## orthorhombic ordered In0.25Ga0.75P (space group Amm2, no. 38), cadmium on the indium site, 1 in 4
LDA results
remark: doubtful: it includes the strain energy of another functional's geometry
substitutional energy: 0.98 eV